HfW2TiO8 in Imm2, neutral W vacancy (site 1 of 2), 36-atom cell by PBEsol+U -> density of states within about 0.4 eV of the Fermi level 0.340 states/eV per atom
Hf2Nb2VC5 in R3m, W substituting for V, 1 in 4 by r2SCAN+SOC -> density of states within about 0.4 eV of the Fermi level 0.293 states/eV per atom
Hf4NiAl in I422, #97 by TASK -> density of states within about 0.4 eV of the Fermi level 0.941 states/eV per atom
Y6In2NO in Fm-3m, #225, neutral In vacancy, periodic cell with 40 atoms by LDA -> density of states within about 0.4 eV of the Fermi level 0.617 states/eV per atom
Ag3Cu2 in R-3m, Mg substituting for Ag (next to 12 Ag), 1 in 21 by r2SCAN+rVV10+SOC -> density of states within about 0.4 eV of the Fermi level 0.284 states/eV per atom
Sr3TaGa2O9 in P-3m1 by r2SCAN+SOC -> density of states within about 0.4 eV of the Fermi level 0.442 states/eV per atom
Cu3Au2Sn in C2 by HSE06 -> density of states within about 0.4 eV of the Fermi level 0.225 states/eV per atom
Ag6InSb in P4/mmm, #123, Li substitutional on Ag (next to 8 Ag, 2 In and 2 Sb), substitution level 1/24 by r2SCAN -> density of states within about 0.4 eV of the Fermi level 0.259 states/eV per atom
Ti3Nb2W2N7 in P3m1, #156, Pb substitutional on W (site 2 of 2), 25% Pb substitution by PBEsol -> density of states within about 0.4 eV of the Fermi level 0.395 states/eV per atom
SrNi2Ge in P63/mmc, #194, neutral native Sr interstitial, periodic cell with 32 atoms by HSE06 -> density of states within about 0.4 eV of the Fermi level 0.449 states/eV per atom
Pd5CuBi in P4/mmm by PBEsol -> density of states within about 0.4 eV of the Fermi level 0.741 states/eV per atom
Ru2CoAl3 in Fmmm, Zn substituting for Al (next to 2 Co and 6 Ru), 1 in 12 by HSE06 -> density of states within about 0.4 eV of the Fermi level 0.371 states/eV per atom